Calculated properties

Ta2O5 in #59, biaxially strained by -1.6% in the (100) plane by DFT (PBEsol) → highest zone-centre vibration of the computed cell 1025 cm⁻¹, energy relative to the unstrained cell 9.696 meV/atom, mean in-plane stress, positive in tension -7.561 GPa